Ni2Si (Pnma), Ni-Si divacancy by r2SCAN + transition-state theory with r2SCAN vibrations (remark: this method missed its lab check on diffusion in compounds; a lower path may exist) -> log10 of the defect diffusion coefficient along the b axis in cm²/s at 300 °C -12.0